Simulation summary

AlCu2Ni (space group P4/mmm) | PBEsol+DMFT | largest lasting moment of a d shell in the paramagnet: 0.062 μB | largest instantaneous moment of a d shell: 0.944 μB | mass enhancement of the quasiparticles: 1.161
C2SiVW2 (space group Amm2) | r2SCAN meta-GGA | density: 11.01 g/cm³ | mean distance to the nearest neighbour: 2.208 Å | lattice constant a: 2.811 Å | lattice constant b: 2.899 Å | lattice constant c: 17.42 Å | mean distance from the V site to its 2 nearest neighbours: 2.063 Å